Simulation summary

amorphous In-Ga-Zn oxide (In:Ga:Zn = 2:1:3), In atom (bonded to 5 O at 2.05 to 2.20 Å), defect-free, quenched sample 6 / r²SCAN with semicore states (remark: such values missed their lab check, which had only other elements; a learned potential made the glass) / C_Q (e²qQ/h) of ¹¹⁵In: 225 MHz
amorphous indium zinc oxide with an atomic In:Zn ratio of 2:1, In atom (bonded to 6 O at 2.05 to 2.50 Å), defect-free, melt-quenched sample 5 / LAK on r²SCAN geometries (remark: such values missed their lab check, which had only other elements; a learned potential made the glass) / C_Q (e²qQ/h) of ¹¹⁵In: 221 MHz
amorphous indium zinc oxide with an atomic In:Zn ratio of 5:1, In atom (bonded to 6 O at 2.09 to 2.26 Å), defect-free, melt-quenched sample 3 / r²SCAN with semicore states (remark: such values missed their lab check, which had only other elements; a learned potential made the glass) / C_Q (e²qQ/h) of ¹¹⁵In: -232 MHz
amorphous indium zinc oxide with an atomic In:Zn ratio of 1:3, In atom (bonded to 5 O; 3.13 Å from the defect) at interstitial H (charge -1; as H on metal; nearest metals Zn at 1.6 Å, Zn at 1.7 Å, In at 3.0 Å, Zn at 3.0 Å and In at 3.1 Å) / LAK on r²SCAN geometries (remark: such values missed their lab check, which had only other elements; a learned potential made the glass; the structure isn't a minimum in HSE06; usually not the lowest form at this charge) / C_Q (e²qQ/h) of ¹¹⁵In: -174 MHz
amorphous In-Ga-Zn-O (In:Ga:Zn = 2:3:1), In atom (bonded to 4 O; 3.83 Å from the defect) at interstitial H (charge -1; as a hydroxyl; nearest metals Ga at 2.3 Å, Zn at 2.5 Å, Zn at 2.8 Å, Ga at 2.9 Å and In at 2.9 Å) / HSE06 on r²SCAN geometries (remark: such values missed their lab check, which had only other elements; a learned potential made the glass; it may ionize in a larger cell; metals trap two of the electrons, and in HSE06 such forms are almost never as stable as charge +1; the sign means little, as η is near 1) / C_Q (e²qQ/h) of ¹¹⁵In: -122 MHz
amorphous In-Ga-Zn-O (In:Ga:Zn = 3:1:2), In atom (bonded to 6 O; 2.85 Å from the defect) at interstitial H (charge -1; as a hydroxyl; nearest metals Ga at 2.3 Å, Zn at 2.6 Å, In at 2.7 Å, Ga at 2.8 Å and In at 2.8 Å) / DFT-r2SCAN (remark: such values missed their lab check, which had only other elements; a learned potential made the glass; it may ionize in a larger cell; metals trap two of the electrons, and in HSE06 such forms are almost never as stable as charge +1) / C_Q (e²qQ/h) of ¹¹⁵In: -115 MHz / EFG asymmetry parameter η: 0.13
amorphous indium gallium oxide with an atomic In:Ga ratio of 2:1, In atom (bonded to 6 O; 3.65 Å from the defect) at an O vacancy holding one H (charge +1; as H on metal; the missing O was bonded to 2 In and 2 Ga; nearest metals Ga at 1.8 Å, Ga at 2.6 Å, In at 2.7 Å, Ga at 3.5 Å and Ga at 3.5 Å) / DFT-r2SCAN (remark: such values missed their lab check, which had only other elements; a learned potential made the glass; includes a lasting rearrangement of the glass) / C_Q (e²qQ/h) of ¹¹⁵In: -162 MHz / EFG asymmetry parameter η: 0.89
amorphous indium gallium oxide with an atomic In:Ga ratio of 1:2, In atom (neighbours O at 2.08, 2.10, 2.14, 2.14 and 2.45 Å; nearest metal Ga at 2.99 Å; 2.11 Å from the defect) at an O vacancy (charge +2; the missing O was bonded to 2 In and 1 Ga; nearest metals In at 2.1 Å, Ga at 2.2 Å, In at 2.5 Å, In at 2.9 Å and In at 3.1 Å) / HSE06 on r²SCAN geometries (remark: such values missed their lab check, which had only other elements; a learned potential made the glass; includes a lasting rearrangement of the glass) / C_Q (e²qQ/h) of ¹¹⁵In: 372 MHz / EFG asymmetry parameter η: 0.15